We ran GGA-PBEsol on InNi₂Sb (Pmn2₁) (under uniaxial strain of -4.5% in the [001] direction) and found that its near-Fermi-level density of states (DOS, window half-width ≈ 0.2 eV) is 0.482 states/eV per atom and its elastic strain energy is 4.601 meV/atom. When In₆Sn (C2/m) (biaxial ε_∥ = +0.75%, (001) plane) is calculated with SCAN (remark: doubtful: the k-mesh, or the interpolation on it, may be too coarse), the near-Fermi-level density of states (DOS, window half-width ≈ 0.2 eV) is 0.418 states/eV per atom. When AuCuHg2Si2 (F222) is calculated with GGA-PBE, the near-Fermi-level density of states (DOS, window half-width ≈ 0.2 eV) is 0.362 states/eV per atom. We ran GGA-PBE on B₄MnV (Pmmm) (biaxial ε_∥ = -2.4%, (100) plane) and found that its near-Fermi-level density of states (DOS, window half-width ≈ 0.2 eV) is 0.385 states/eV per atom, its spin polarization near E_F is 3.11 %, its largest atomic spin magnetic moment is 1.545 μB, its elastic strain energy is 18.42 meV/atom and its average in-plane normal stress (+ tensile, − compressive) is -16.32 GPa. When TaNb3P4 (R-3m) is calculated with r2SCAN+SOC, the near-Fermi-level density of states (DOS, window half-width ≈ 0.2 eV) is 0.722 states/eV per atom. When Ge₂Si₂TaTi₃ (Pmmm) is calculated with DFT-LDA, the near-Fermi-level density of states (DOS, window half-width ≈ 0.2 eV) is 0.625 states/eV per atom. We ran r2SCAN meta-GGA on MoS₄Zr (Cmmm) (under 2 GPa) and found that its near-Fermi-level density of states (DOS, window half-width ≈ 0.2 eV) is 0.737 states/eV per atom. When α-Sn (Fd-3m) (at 3 GPa) is calculated with r2SCAN meta-GGA, the near-Fermi-level density of states (DOS, window half-width ≈ 0.2 eV) is 0.021 states/eV per atom. When CrSi₄W (Cmmm) (biaxial ε_∥ = -1.6%, (001) plane) is calculated with WC, the near-Fermi-level density of states (DOS, window half-width ≈ 0.2 eV) is 0.103 states/eV per atom. When B20 NiSi (P213) (+2.4% uniaxial strain along [001]) is calculated with r2SCAN meta-GGA, the near-Fermi-level density of states (DOS, window half-width ≈ 0.2 eV) is 0.296 states/eV per atom. We ran GGA-PBE on TaNbCN (Pmm2) (+2.4% biaxial strain in the (010) plane, other dimensions held) and found that its near-Fermi-level density of states (DOS, window half-width ≈ 0.2 eV) is 0.595 states/eV per atom, its mean Fermi speed is 3.404 10⁵ m/s, its elastic strain energy is 29.16 meV/atom and its average in-plane normal stress (+ tensile, − compressive) is 16.32 GPa. When AsClCuMg (I4̄m2) is calculated with GGA-PBEsol, the near-Fermi-level density of states (DOS, window half-width ≈ 0.2 eV) is 0.444 states/eV per atom. When hexagonal tantalum heminitride (P3̄1m) (under uniaxial strain of +1.2% in the [0001] direction) is calculated with GGA-PBE, the near-Fermi-level density of states (DOS, window half-width ≈ 0.2 eV) is 0.360 states/eV per atom and the uniaxial stress σ (positive in tension) is 3.734 GPa. We ran revPBE on Al₂O₆SiSn (P6̄m2) (under 3 GPa) and found that its near-Fermi-level density of states (DOS, window half-width ≈ 0.2 eV) is 0.214 states/eV per atom. We ran RPBE on CuF₄Mn (Cmmm) and found that its near-Fermi-level density of states (DOS, window half-width ≈ 0.2 eV) is 0.448 states/eV per atom, its spin polarization near E_F is 100 % and its largest atomic spin magnetic moment is 3.708 μB. When bcc nickel is calculated with GGA-PBEsol, the near-Fermi-level density of states (DOS, window half-width ≈ 0.2 eV) is 1.682 states/eV per atom, the mean Fermi speed is 2.673 10⁵ m/s, the spin polarization near E_F is -56.25 % and the largest atomic spin magnetic moment is 0.506 μB. Experiment gives Ni (fcc, Fm-3m) an ordered moment of 0.6 μB (for Ni, 0 K, neutron diffraction).